Computed values

optB88-vdW//rev-vdW-DF2 run on CCH2CH2CCCH2CHC on the (211) surface of iridium (remark: the same calculation in rev-vdW-DF2 missed its lab check) finished: formation energy referenced to gas-phase CH4 and H2 = 6.27 eV
RPBE//rev-vdW-DF2 run on SiCl(CH3)3(ads) → SiCl(CH3)2(ads) + CH3(ads) on Co(0001) (remark: not checked against measurements) finished: ΔrE for separately adsorbed species = 0.12 eV